Crystal; Symmetry; Case; Theory; Remark; Result
Cu4ZnS3; C2; -; r2SCAN; -; "density 5.40 g/cm³; energy above competing phases 61 meV/atom; cohesive energy 3.59 eV/atom"
Mn3Co; Immm; -; r2SCAN; -; bulk modulus 113 GPa
Nb8V3N12; P-31m; -; r2SCAN; -; net moment 0.00 μB per atom
GeTcO4; C2/m; -; r2SCAN; -; "shear modulus 117 GPa; Young's modulus 302 GPa"
FeInHf2O6; P21/c; -; r²SCAN+U; -; volume 13.7 Å³ per atom
ZrRuSe; F-43m; -; derived from ABINIT (r²SCAN) and from the RPA on formation and cohesion (on r²SCAN's orbitals); -; excess of the RPA's formation energy over the functional's 0.08 eV per atom
Sr3PdZn2Sb4; Cm; no spin; r2SCAN; -; energy of formation -0.85 eV per atom
MoGa4; Cmmm; -; r2SCAN; -; volume 17.8 Å³ per atom
L10 CoPt; P4/mmm; -; r2SCAN; -; energy of formation -0.14 eV per atom
S; R-3; (41-50) surface; r²SCAN+rVV10; -; surface energy 0.19 J/m²
tetragonal WO3; P4/ncc; (110) surface; r²SCAN+rVV10; perhaps lowered by a distortion; surface energy 0.81 J/m²
Mg3VO4; R-3m; -; r2SCAN; -; "largest atomic moment 2.09 μB; magnetisation 0.00 T; lead of parallel spins over the best other order -364 meV per magnetic atom"
VRhGa2; P4/mmm; -; r2SCAN; -; energy of formation -0.43 eV per atom
PdS2O7; I4/m; -; vdW-DF-cx; -; volume 15.3 Å³ per atom
CdIn2SnAs4; I-4; -; r²SCAN+rVV10; -; energy of formation -0.26 eV per atom
Tl2HgSnTe4; I-42m; -; r²SCAN+rVV10; -; "shear modulus 15 GPa; Young's modulus 37 GPa"